Calculated properties

rev-vdW-DF2//r2SCAN+rVV10 predicts that XeF2 on clean hexagonal La2O3(0001) (coverage 0.83 per nm², intact) (remark: not checked against measurements; at best metastable, as a reacted form is lower in r2SCAN+rVV10) has an E_ad (negative values indicate attraction to the surface) of -0.46 eV.
r²SCAN predicts that an In atom (bonded to 6 O; 2.73 Å from the defect) at two interstitial H from a split H2 (charge 0; as one H on metal and a hydroxyl; the metals nearest to either H are In at 1.9 Å, In at 2.0 Å, In at 2.5 Å, In at 2.6 Å and In at 2.7 Å) in amorphous 10:1:1 indium-gallium-zinc oxide (remark: not checked against measurements; a learned potential made the glass; with the core hole its sign may differ) has an initial-state ΔBE(In 1s) vs. the In mean in the defect-free film of -0.07 eV and an initial-state ΔBE(In 1s) vs. the same atom without the defect of 0.39 eV.
r2SCAN molecular dynamics predicts that the recoil ejection of H from the surface of (100) silicon substrate, originally bare with buckled dimers in a p(2×2) pattern, that has taken up 0.8 × 10¹⁴ HBr/cm² (kick along the outward normal to the H atom, which has 1 H-Si bond to the surface and lies 0.63 Å below the highest atom, 1.18 nm² cell at 0 K, one trajectory after a recoil of 3.687 eV) has a maximum restoring force on the H atom of 2.94 eV/Å, an outward z-displacement of H at max. force of 0.53 angstrom, a zenith angle of the direction of travel as the ejected H clears the surface of 27 deg, a parallel kinetic energy E_∥ of H on clearing the surface of 0.05 eV, a slab KE as H clears the surface of 0.03 eV and a largest slab-atom displacement at the moment the ejected H comes clear of 0.07 angstrom.
HSE06 on r2SCAN geometries gives a Zn atom (bonded to 4 O; 3.96 Å from the defect) at an O vacancy with one H 2.7 Å away (charge -1; as H on metal; the missing O was bonded to 1 In, 1 Ga and 1 Zn; the metals nearest to the vacant site are Zn at 1.8 Å, In at 1.8 Å, In at 2.8 Å, In at 2.9 Å and Ga at 3.1 Å) in amorphous 4:2:3 indium-gallium-zinc oxide (remark: such values missed their lab check; a learned potential made the glass; metals trap two of the electrons, and in HSE06 such forms are almost never as stable as charge +1) a ⁶⁷Zn quadrupolar coupling constant C_Q of 16.1 MHz.